First-principles data

[PBEsol on HSE06 geometries] zinc-blende SiC, Mo_{Si}, 3C polytype, charge +1, spin 1/2, about D2d symmetry, nucleus: Si with 4 C at 1.88 to 1.89 Å, 5.34 Å from the atom with the most spin, mean of 8 alike (remark: the isotropic part lacks core polarization): isotropic ²⁹Si hyperfine coupling a = -2.00 MHz, axial ²⁹Si hyperfine coupling b (A∥ = a + 2b) = -0.10 MHz
[DD-PBE0 on HSE06 geometries] Si, Cr_{i}-Au_{Si} associate, charge +1, spin 1, about C3v symmetry, nucleus: Si with 4 Si at 2.35 to 2.36 Å, 8.21 Å from the atom with the most spin, mean of 3 alike (remark: may be spin-contaminated; the isotropic part lacks core polarization): isotropic ²⁹Si hyperfine coupling a = 5.49 MHz, axial ²⁹Si hyperfine coupling b (A∥ = a + 2b) = 1.97 MHz
[DD-PBE0 on HSE06 geometries] hafnon (HfSiO4), Si_{Hf}-Si_{Hf} associate, charge +2, spin 1, about C1 symmetry, nucleus: Si with 4 O at 1.60 to 1.68 Å, part of the defect, 3.99 Å from the atom with the most spin (remark: the isotropic part lacks core polarization): isotropic ²⁹Si hyperfine coupling a = 0.10 MHz, axial ²⁹Si hyperfine coupling b (A∥ = a + 2b) = -0.18 MHz
[DD-PBE0 on HSE06 geometries] beta-Si3N4 [P63/m], P_{Si}-Mg_{Si} associate, charge +1, spin 1, about C1 symmetry, nucleus: Si with 4 N at 1.71 to 1.74 Å, 1.74 Å from the atom with the most spin (remark: the isotropic part lacks core polarization): isotropic ²⁹Si hyperfine coupling a = 13.9 MHz, axial ²⁹Si hyperfine coupling b (A∥ = a + 2b) = 0.16 MHz